Calculated properties

Li6Eu5Sn9 (Cmcm)
functional: r2SCAN meta-GGA
sizes of spin moments (with spin-orbit coupling, Eu): 6.84 μB
net spin moment (with spin-orbit coupling): 7.22 μB per formula unit

Mn₄Pd₄Pt₅ (I4/m)
functional: r2SCAN meta-GGA
sizes of spin moments (with spin-orbit coupling, Mn): 4.07 μB

Sr₂MnTeO₆ (P2₁/c)
functional: r²SCAN+U
sizes of spin moments (with spin-orbit coupling, Mn): 4.19 μB

Cs₂PaI₅Br (I4mm)
functional: r²SCAN+rVV10
sizes of spin moments (with spin-orbit coupling, Pa): 0.91 μB

Sc₂NiPt₂ (Immm)
functional: r2SCAN meta-GGA
sizes of spin moments (with spin-orbit coupling, Ni): 0.21 μB
net spin moment (with spin-orbit coupling): 0.28 μB per formula unit

Na2LaHgF8 (P-1)
functional: r2SCAN meta-GGA
sizes of spin moments (with spin-orbit coupling, Hg): 0.32 μB
net spin moment (with spin-orbit coupling): 0.97 μB per formula unit

NaLi₂PuBi₂ (P3̄m1)
functional: r²SCAN+rVV10
sizes of spin moments (with spin-orbit coupling, Pu): 4.98 μB

Fr₂PuTe₃ (C2/m)
functional: r²SCAN+rVV10
sizes of spin moments (with spin-orbit coupling, Pu): 4.40 μB
sizes of spin moments (with spin-orbit coupling, Te): 0.14 μB

BaNp₂F₈ (C2/m)
functional: r²SCAN+U
sizes of spin moments (with spin-orbit coupling, Np): 3.37 μB

Zr4TiTe8 (R-3m)
functional: r²SCAN+rVV10
sizes of spin moments (with spin-orbit coupling, Ti): 1.24 μB

TaFe2Ru (P4mm)
functional: r2SCAN meta-GGA
sizes of spin moments (with spin-orbit coupling, Ta): 0.28 μB
sizes of spin moments (with spin-orbit coupling, Ru): 0.40 μB
net spin moment (with spin-orbit coupling): 4.96 μB per formula unit

Zr5FeAu2 (Pbam)
functional: r2SCAN meta-GGA
sizes of spin moments (with spin-orbit coupling, Fe): 0.38 μB